At the PBEsol on HSE06 geometries level, B on Ga's site next to Ca on Ga's site in wurtzite GaN (space group P63mc) (charge 0, spin 1/2, about Cs symmetry, nucleus: Ga with 4 N at 1.88 to 1.96 Å, 1.96 Å from the atom with the most spin, mean of 2 alike) (remark: the isotropic part lacks core polarization) shows a ⁶⁹Ga isotropic hyperfine coupling of -80.1 MHz and an axial hyperfine coupling constant b of ⁶⁹Ga (with A∥ = a + 2b) of -1.93 MHz.